Q: What does PET-OMat-S (machine-learned potential) give for a neutral indium vacancy in In1 N3 Sc2 (space group P3̄m1) (48-atom supercell, referenced to the pure elements)?
A: The defect formation energy is 4.17 eV.

Q: What does EAM (force field) give for a neutral ruthenium vacancy in fcc elemental ruthenium (27-atom supercell, referenced to the pure elements)?
A: The defect formation energy is 1.92 eV.

Q: What does MACE-MPA-0 (machine-learned potential) give for a neutral Sn vacancy in TaSnSe4 (space group P2/m) (24-atom cell, from the pure elements) (remark: doubtful: it includes the strain energy of another functional's geometry)?
A: The defect formation energy is 1.43 eV.

Q: What does MACE-MPA-0 (machine-learned potential) give for a neutral zinc vacancy in wurtzite zinc monosulfide (supercell size: 36 atoms, chemical potential limit: Zn-rich)?
A: The defect formation energy is 3.41 eV.

Q: What does r²SCAN give for a neutral zirconium-on-niobium antisite defect in N4 Nb2 Ta1 Zr1 (space group P6̄m2) (32-atom supercell, referenced to the pure elements)?
A: The defect formation energy is -1.13 eV.

Q: What does GGA-PBE give for a neutral Ge vacancy (next to 4 Si) in SiGe (space group R3m) (32-atom cell, Ge-rich) (remark: doubtful)?
A: The defect formation energy is 3.06 eV.

Task: estimate the GGA-PBEsol result for a neutral indium-on-scandium antisite defect (site 2 of 2) in ordered Sc₀.₆In₀.₄N (space group C2/m) (30-atom supercell, referenced to the pure elements).
Answer: defect formation energy 4.50 eV

Q: What does SCAN give for a neutral Ag-on-Li antisite (next to 4 Al and 4 Li) in Li2AgAl (space group F-43m) (32-atom cell, from the pure elements) (remark: doubtful: it includes the strain energy of another functional's geometry)?
A: The defect formation energy is -0.05 eV.

Task: estimate the GGA-PBEsol result for a neutral arsenic vacancy in As1 Ga3 P1 Sb1 (space group Imm2) (30-atom supercell, referenced to the pure elements).
Answer: defect formation energy 3.07 eV

Q: What does PBE+D3(BJ) give for a neutral aluminum vacancy (site 2 of 2) in Al2 In1 Sb3 (space group P3m1) (24-atom supercell, referenced to the pure elements) (remark: doubtful: it includes the strain energy of another functional's geometry)?
A: The defect formation energy is 1.35 eV.

Task: estimate the PBEsol+D3 result for a neutral aluminum vacancy (next to 1 As and 3 Sb) in ordered AlAs₀.₅Sb₀.₅ (space group R3m) (28-atom supercell, referenced to the pure elements) (remark: doubtful: it includes the strain energy of another functional's geometry).
Answer: defect formation energy 2.39 eV

Q: What does PET-MAD-S 1.6 (machine-learned potential) give for a neutral In-on-Ga antisite (site 2 of 2) in In2Ga2AlAs5 (space group Cm) (30-atom cell, from the pure elements)?
A: The defect formation energy is 0.07 eV.